Simulation summary

Q: What does r2SCAN give for Cd on Ga's site next to Si on Ga's site in wurtzite GaN [P63mc] (charge 0, C1 symmetry) (remark: the defect has a further local mode, which wasn't calculated)?
A: The mean Si–N distance (defect Si to 4 N neighbours) is 1.772 Å and the total magnetic moment (spin contribution) is 0 μB.

Task: estimate the r2SCAN result for an O atom (bonded to 2 In and 1 Ga; to 3 In and 1 Ga without the defect; 3.31 Å from the defect) at an O vacancy holding two H (charge +2; as one H on metal and a hydroxyl; the missing O was bonded to 1 In and 2 Ga; nearest metals Ga at 1.8 Å, Ga at 2.0 Å, In at 2.6 Å, In at 3.3 Å and In at 3.3 Å) in amorphous oxide of In and Ga in the atomic ratio 2:1 (remark: not checked against measurements; a learned potential made the glass; includes a lasting rearrangement of the glass; without the cell's charged background, about 0.2 eV higher per unit of positive charge; with the core hole its sign may differ).
Answer: initial-state ΔBE(O 1s) vs. the O mean in the defect-free film 0.47 eV and initial-state O 1s core-level binding energy shift relative to the same atom in the defect-free structure 0.13 eV

Q: What does r2SCAN give for an O atom (bonded to 2 In and 1 Ga; 2.62 Å from the defect) at an O vacancy holding one H (charge +1; as H on metal; the missing O was bonded to 1 In and 2 Ga; nearest metals Ga at 1.9 Å, In at 2.3 Å, Ga at 2.8 Å, In at 3.5 Å and In at 3.6 Å) in amorphous In-Ga oxide (In:Ga = 1:1) (remark: not checked against measurements; a learned potential made the glass; without the cell's charged background, about 0.2 eV higher per unit of positive charge; with the core hole its sign may differ)?
A: The initial-state ΔBE(O 1s) vs. the O mean in the defect-free film is -0.49 eV and the initial-state O 1s core-level binding energy shift relative to the same atom in the defect-free structure is 0.04 eV.

Q: What does rev-vdW-DF2 give for a single Ti adatom on bare TiN(111), ending in Ti?
A: The distance to the closest Ti atom at the transition state for the easiest surface hop is 2.64 Å, the adatom height at the transition state of the easiest hop, relative to the clean surface's outermost atom is 2.06 Å, the Bader charge at the saddle point of the lowest-barrier hop is 0.03 e and the adatom local spin magnetic moment, magnitude, by Hirshfeld analysis at the saddle of the minimum-barrier hop is 1.70 μB.

Q: What does transition-state theory on r²SCAN+rVV10 give for the reaction W-O + H2S → W-SH + H-O of one molecule with one W-O bond in amorphous-phase WO₃ (at one 1.7 Å bond picked for a low transition state, with the attacked W bonded to 4 O, and the leaving O to 1 W) (remark: not checked against measurements; a learned potential made the glass; other bonds change too; its cells are open ones, with large voids; may be several orders of magnitude too high; the search is unsure in glasses with a metal; the attacked bond doesn't fully break; no tunnelling or back reaction)?
A: The log10 of the reaction rate per bond in s⁻¹ at 25 °C, in equilibrium with the gas at 1 bar is 4.9.

Task: estimate the optB88-vdW//rev-vdW-DF2 result for *NHNH → *NHN + *H over Rh(100) (remark: the same calculation in rev-vdW-DF2 missed its lab check).
Answer: forward barrier Ea,fwd, referenced to the adsorbed reactant 1.18 eV and Ea,app (from the gas-phase reactant) -1.87 eV

Q: What does DD-PBE0 on HSE06 geometries give for Ge on Y's site next to N on O's site in cubic Y2O3 [Ia-3] (charge +1, spin 1/2, on the Y site with 6 O at a mean 2.28 Å, about C1 symmetry, nucleus: Y with 5 O at 2.18 to 2.34 Å and 1 N at 2.61 Å, 2.61 Å from the atom with the most spin)?
A: The net unpaired spin inside the atomic Voronoi polyhedron is 0.012 electrons.

Task: estimate the HSE06 at r²SCAN's lattice result for S at a substitutional site complexed with an interstitial Ni atom in diamond cubic Si (charge 0, Cs symmetry, atom: the defect's S, with 1 Ni and 3 Si as neighbours).
Answer: highest single-atom vibrational wavenumber in a 64-site cell with one k-point and all other atoms frozen 361 1/cm